Computed values

PdLaRbO3 [C2/m]
functional: DFT-r2SCAN
mean Bader charge (Rb): 0.82 e
mean Bader charge (La): 2.09 e
mean Bader charge (Pd): 0.75 e
mean Bader charge (O): -1.22 e